First-principles data

CdZn7S4Se3Te (Pm) was studied in PET-OMAD-S (machine-learned potential), where its formation energy per atom equals -0.66 eV/atom. Within DFT (PBEsol), ZnCd2MgS4 (P3m1) is found to have an elastic-constant Debye temperature TD of 259.2 K. Within vdW-DF2, the (0 1 0) facet of M'-type TaYO4 (t_film = 5.4 Å) (remark: doubtful: it includes the strain energy of another functional's geometry) is found to have a γ_surf of 0.68 J/m². The (11-20) surface of FePd (R-3m) (6.8 Å film) was studied in DFT-LDA (remark: doubtful: it includes the strain energy of another functional's geometry), where its γ_surf equals 2.38 J/m². The (110) surface of BeZnO2 (I-42d) (4.6 Å film) was studied in MACE-MPA-0 (machine-learned potential), where its γ_surf equals 1.19 J/m². Within DFT-LDA, GeBiSbTe4 (C2/m) is found to have a directionally averaged hole effective mass (harmonic mean) of 0.052 m_0. Within DFT (PBE), the (110) surface of LuN (Fm-3m) (10.1 Å film) is found to have an average distance from each atom to its closest neighbor of 2.212 Å, an extent of the slab's atomic coordinates along the surface normal of 8.143 Å and a minimum interatomic distance of 2.185 Å. Within MACE-MPA-0 (machine-learned potential), Sn2SiGeO8 (Cmmm) is found to have a mean atomic volume of 10.6 Å3/atom. The (1 1 0) facet of β-GaN (t_film = 9.6 Å) was studied in PBE0@PBE, where its calculated band gap equals 3.31 eV. Experimentally, bulk GaN (sphalerite, F-43m) has a band gap of 3.27 eV. Al-site Cd (CdAl) (site 3 of 3) in Al6TaTi (Cmmm) (doped at 1 in 24, biaxially strained by +1.5% in the (001) plane (tetragonal {110})) was studied in DFT-LDA, where its mean density of states in a window of roughly ±0.4 eV centred on EF equals 0.345 states/eV per atom. Within GFN1-xTB (tight binding), Ga3Al2As2P3 (Cm) is found to have a bulk modulus B0 of 65 GPa. The (0 0 1) facet of HfGeO4 (I4_1/a) (t_film = 8.0 Å) was studied in r2SCAN meta-GGA, where its EA equals 3.47 eV. Within DFT (PBEsol), a neutral H interstitial in ZnTe (F-43m) (32-atom cell) (remark: doubtful) is found to have a total magnetic moment per cell of 0.291 μ_B and a maximum local spin moment of 0.025 μ_B. Within DFT-LDA, a neutral As-site vacancy (VAs) in luzonite-type GaIn3As4 (P-43m) (32-atom simulation cell, with respect to the elemental phases) is found to have a ΔEf of 2.57 eV. Sn2CaSrO6 (Fm-3m) was studied in DFT (PBE) (remark: doubtful: the cell and its end members may not have kept one structure), where its excess enthalpy over a mechanical mixture of Pm-3m SrSnO3 and Pm-3m CaSnO3 equals 1.327 meV per atom. Within DFT-LDA, MoTiSi4 (F222) is found to have a mean atomic volume of 13.3 Å3/atom.